Ti2VGe6 (C222), (001) surface, 13.4 Å film
functional: HSE06
calculated energy band gap: 0.0 eV